Simulation summary

According to rev-vdW-DF2, TiSi2-type RuAl2 (remark: doubtful: the gap is so narrow that the bands may be crossed or inverted) has a calculated E_g^dir of 1.190 eV.
At the PBEsol level, As1 Cu1 O4 Pb1 (space group P-1, triclinic) (under biaxial strain of +1.5% in the (001) plane, other dimensions fixed) shows a total (electronic + ionic) dielectric constant of 14.5.
At the r2SCAN+rVV10 level, 2H-SnS2 (uniaxially strained by -1% along [1-100]) shows a strain-induced change in total energy of 0.949 meV per atom and a σ_uniaxial (tensile > 0) of -1.260 GPa.
According to MACE-MPA-0 (machine-learned potential), Cd1 Se3 Te1 Zn3 (space group Cm, monoclinic) has a G_Hill of 18.19 GPa, a Young's modulus E in the Hill approximation of 48.28 GPa, a VRH Poisson's ratio of 0.327, a polycrystalline P-wave velocity of 3.683 km/s, a shear sound speed (polycrystalline) of 1.868 km/s and a Debye temperature Θ_D from the average sound velocity of 208.3 K.